antiparallel bilayer of HfSe2 on ZrSe2 in AbC CbA stacking, stacking order: bottom → top, anions: uppercase, in-plane lattices: strained to match / optB86b-vdW (remark: not checked against measurements; sensitive to the choice of valence shells) / energy difference relative to the AbC AcB stacking configuration: 70.21 meV per unit cell / distance from the top atomic plane of the lower layer to the bottom atomic plane of the upper layer: 3.597 Å
antiparallel PtSe2 bilayer at the midpoint of the sliding path from AbC AcB to AbC BaC, biaxial strain of +2%, stacking sequence read from the bottom up, capital letters denote anions / HSE06-D3(BJ) on r2SCAN+rVV10 geometries (remark: not checked against measurements; sensitive to the layer spacing, which this method didn't relax) / energy difference relative to the AbC AcB stacking configuration: 47.38 meV per unit cell